Computed values

clean Ru(0001), reaction Ru(tmm)(CO)3 → Ru(tmm)(CO)2* + CO* (Ru(tmm)(CO)3 = tricarbonyl(trimethylenemethane)ruthenium) at a full inhibitor layer of butanoic acid (bound by nPrCOOH → C4H7O2* + ½ H2; 6.3 per nm²), 1.57 nm² cell / r²SCAN+rVV10 (remark: not checked against measurements; a surface atom is drawn up, over an unknown barrier; the inhibitors move aside, over an unknown barrier; the top may be a constrained point on the way into the layer) / transition-state energy relative to the separated reactants 6.80 eV / change in transition-state energy due to the inhibitor (inhibited − uninhibited, most favorable site on each) 10.74 eV
amorphous HfO2 with 6.7 OH per nm², reaction O-H* + Hf(NMe2)4 → O-Hf(NMe2)3* + HNMe2 (Hf(NMe2)4 = tetrakis(dimethylamido)hafnium) at a full inhibitor layer of (3-aminopropyl)triethoxysilane (bound by APTES + H* → SiC7H18NO2* + C2H6O; 1.7 per nm²), 1.19 nm² cell / r²SCAN+rVV10 (remark: not checked against measurements; from a constrained structure, not a true saddle; one patch of a glass that a learned potential made; the true top may be higher) / transition-state energy relative to the separated reactants 0.60 eV / reaction barrier from the adsorbed state 1.52 eV